First-principles data

| crystal | symmetry | method | C44 [GPa] | ν (Hill average) | Vickers hardness (empirical model) [GPa] | polycrystalline P-wave velocity [km/s] | vt (polycrystal) [km/s] | θD^el [K] |
|---|---|---|---|---|---|---|---|---|
| rhombohedral Ga₇NP₃As₃ | R3m, no. 160 | MACE-MPA-0 (machine-learned potential) | 32.07 | 0.312 | 4.868 | 5.019 | 2.623 | 317.9 |